{"formula": "decomposition of surface-bound SiF₄ to surface-bound SiF₃ and fluorine adatom on W(110)", "xc": "harmonic transition-state theory on r2SCAN+rVV10//rev-vdW-DF2", "remark": "the same calculation in rev-vdW-DF2 missed its lab check on barriers; DFT didn't follow the whole path", "decadic logarithm of the forward rate coefficient in s⁻¹ at 200 °C": 11.0, "decadic logarithm of the forward rate coefficient in s⁻¹ at 300 °C": 11.2, "decadic logarithm of the forward rate coefficient in s⁻¹ at 400 °C": 11.3, "log10 of the reverse rate constant in s⁻¹ at 300 °C, per site at unit coverages": 3.1, "log10 of the reactive uptake coefficient per gas-surface collision at T = 300 °C": -1.1}
{"formula": "decomposition of chemisorbed or physisorbed AlH₃Cl to surface-bound AlH₃ and Cl on Al/Ir-terminated IrAl(110)", "xc": "harmonic transition-state theory on r2SCAN+rVV10//rev-vdW-DF2", "remark": "the same calculation in rev-vdW-DF2 missed its lab check on barriers; a bond is so stretched that an adsorbate may be little more than its pieces", "decadic logarithm of the forward rate coefficient in s⁻¹ at 200 °C": 5.4, "decadic logarithm of the forward rate coefficient in s⁻¹ at 300 °C": 6.8, "decadic logarithm of the forward rate coefficient in s⁻¹ at 400 °C": 7.7, "log10 of the reverse rate constant in s⁻¹ at 300 °C, per site at unit coverages": 9.5}
{"formula": "SiH₃Br* → SiH₃* + Br* on the Si-terminated (10-11) surface of hexagonal MoSi₂", "xc": "harmonic transition-state theory on rev-vdW-DF2", "remark": "this method missed its lab check on barriers; the saddle is mainly another motion than the bond's breaking; further bonds break past the saddle", "decadic logarithm of the forward rate coefficient in s⁻¹ at 200 °C": 9.8, "decadic logarithm of the forward rate coefficient in s⁻¹ at 300 °C": 10.1, "decadic logarithm of the forward rate coefficient in s⁻¹ at 400 °C": 10.4, "log10 of the reactive uptake coefficient per gas-surface collision at T = 300 °C": -2.0}
{"formula": "decomposition of surface-bound SiHF₂ to surface-bound SiF₂ and hydrogen adatom on Ir(211)", "xc": "harmonic transition-state theory on optB88-vdW//rev-vdW-DF2", "remark": "the same calculation in rev-vdW-DF2 missed its lab check on barriers; the saddle is mainly another motion than the bond's breaking", "decadic logarithm of the forward rate coefficient in s⁻¹ at 200 °C": 11.7, "decadic logarithm of the forward rate coefficient in s⁻¹ at 300 °C": 11.8, "decadic logarithm of the forward rate coefficient in s⁻¹ at 400 °C": 11.9, "log10 of the reverse rate constant in s⁻¹ at 300 °C, per site at unit coverages": 1.2}
{"formula": "elementary step RuCl₂(CO)₂* → RuCl₂(CO)* + CO* on Ru(0001) at an N precoverage of 5.9 nm⁻²", "case": "cell cross-section 1.02 nm^2", "xc": "harmonic transition-state theory on RPBE//rev-vdW-DF2", "remark": "the barrier may be too high, as the path starts above the reactants' lowest state; the saddle has no imaginary mode on a rigid slab", "decadic logarithm of the forward rate coefficient in s⁻¹ at 200 °C": -3.4, "decadic logarithm of the forward rate coefficient in s⁻¹ at 300 °C": -0.7, "decadic logarithm of the forward rate coefficient in s⁻¹ at 400 °C": 1.3}
{"formula": "reaction HiPr-amd* → iPr-amd* + H* on Al/Ni-terminated NiAl(110)", "case": "HiPr-amd: N,N'-diisopropylacetamidine, iPr-amd: N,N'-diisopropylacetamidinate", "xc": "harmonic transition-state theory on optB88-vdW//rev-vdW-DF2", "remark": "the same calculation in rev-vdW-DF2 missed its lab check on barriers", "decadic logarithm of the forward rate coefficient in s⁻¹ at 200 °C": 7.0, "decadic logarithm of the forward rate coefficient in s⁻¹ at 300 °C": 7.9, "decadic logarithm of the forward rate coefficient in s⁻¹ at 400 °C": 8.6, "log10 of the reverse rate constant in s⁻¹ at 300 °C, per site at unit coverages": 5.7, "log10 of the reactive uptake coefficient per gas-surface collision at T = 300 °C": 0.0}
{"formula": "CO* → C* + O* on Rh(111)", "xc": "harmonic transition-state theory on r2SCAN+rVV10//rev-vdW-DF2", "remark": "the same calculation in rev-vdW-DF2 missed its lab check on barriers; the slab's lower magnetic state isn't used", "decadic logarithm of the forward rate coefficient in s⁻¹ at 200 °C": -17.2, "decadic logarithm of the forward rate coefficient in s⁻¹ at 300 °C": -12.1, "decadic logarithm of the forward rate coefficient in s⁻¹ at 400 °C": -8.4, "log10 of the reverse rate constant in s⁻¹ at 300 °C, per site at unit coverages": -4.4, "log10 of the reactive uptake coefficient per gas-surface collision at T = 300 °C": -8.4}
{"formula": "the reaction AlH(CH3)2Cl* → AlH(CH3)2* + Cl* on Al/Co-terminated CoAl(110)", "xc": "harmonic transition-state theory on optB88-vdW//rev-vdW-DF2", "remark": "the same calculation in rev-vdW-DF2 missed its lab check on barriers; no saddle, as the path falls straight to the products; further bonds break past the saddle", "decadic logarithm of the forward rate coefficient in s⁻¹ at 200 °C": 12.9, "decadic logarithm of the forward rate coefficient in s⁻¹ at 300 °C": 12.8, "decadic logarithm of the forward rate coefficient in s⁻¹ at 400 °C": 12.7, "log10 of the reverse rate constant in s⁻¹ at 300 °C, per site at unit coverages": 8.6}
{"formula": "ring-opening step cyclo[C(C)CCHCHCH]* → CHCHCHC(C)C* on Ni/Si-terminated NiSi(111)", "xc": "harmonic transition-state theory on optB88-vdW//rev-vdW-DF2", "remark": "the same calculation in rev-vdW-DF2 missed its lab check on barriers; the surface itself rearranges", "decadic logarithm of the forward rate coefficient in s⁻¹ at 200 °C": -4.5, "decadic logarithm of the forward rate coefficient in s⁻¹ at 300 °C": -1.4, "decadic logarithm of the forward rate coefficient in s⁻¹ at 400 °C": 0.8}
{"formula": "decomposition of surface-bound CH₃C(CH₃)OH to surface-bound CH₃C(CH₂)OH and hydrogen adatom on Mo(110)", "xc": "harmonic transition-state theory on rev-vdW-DF2", "remark": "this method missed its lab check on barriers", "decadic logarithm of the forward rate coefficient in s⁻¹ at 200 °C": 10.8, "decadic logarithm of the forward rate coefficient in s⁻¹ at 300 °C": 11.2, "decadic logarithm of the forward rate coefficient in s⁻¹ at 400 °C": 11.5, "log10 of the reverse rate constant in s⁻¹ at 300 °C, per site at unit coverages": 3.0}
{"formula": "SiClI₂(ads) → SiClI(ads) + I(ads) on Si-terminated CoSi₂(111)", "xc": "harmonic transition-state theory on optB88-vdW//rev-vdW-DF2", "remark": "the same calculation in rev-vdW-DF2 missed its lab check on barriers", "decadic logarithm of the forward rate coefficient in s⁻¹ at 200 °C": 11.8, "decadic logarithm of the forward rate coefficient in s⁻¹ at 300 °C": 11.9, "decadic logarithm of the forward rate coefficient in s⁻¹ at 400 °C": 11.9, "log10 of the reverse rate constant in s⁻¹ at 300 °C, per site at unit coverages": 8.6}
{"formula": "the reaction CH3NCH2* → CH2NCH2* + H* on Si-terminated NiSi2(111)", "xc": "harmonic transition-state theory on r2SCAN+rVV10//rev-vdW-DF2", "remark": "the same calculation in rev-vdW-DF2 missed its lab check on barriers", "decadic logarithm of the forward rate coefficient in s⁻¹ at 200 °C": 5.1, "decadic logarithm of the forward rate coefficient in s⁻¹ at 300 °C": 6.3, "decadic logarithm of the forward rate coefficient in s⁻¹ at 400 °C": 7.2, "log10 of the reverse rate constant in s⁻¹ at 300 °C, per site at unit coverages": 6.5, "log10 of the reactive uptake coefficient per gas-surface collision at T = 300 °C": 0.0}